Calculated properties

Pd5InAl2 in #139, (001) surface
functional: DFT-r2SCAN
surface energy γ: 1.26 J m⁻²

TiO2-II, (120) surface
functional: DFT-r2SCAN
surface energy γ: 1.17 J m⁻²
experiment: TiO2 (rutile, P42/mnm): mean surface energy = 2.2 J/m² (surface enthalpy)

ZrRh3B in #221, (100) surface
functional: DFT-r2SCAN
surface energy γ: 2.19 J m⁻²

PdCu5Al2 in #55, (120) surface
functional: DFT-r2SCAN
surface energy γ: 1.72 J m⁻²

C36 MgNi2 in P63/mmc, (10-12) surface
functional: r²SCAN+rVV10
surface energy γ: 2.11 J m⁻²

Y3ThN4 in #65, (201) surface
functional: DFT-r2SCAN
surface energy γ: 1.09 J m⁻²

InGaTe3 in #9, (110) surface
functional: DFT-r2SCAN
remark: may be polar
surface energy γ: 0.39 J m⁻²

YGaO3 in #148, (2-1-13) surface
functional: DFT-r2SCAN
surface energy γ: 0.84 J m⁻²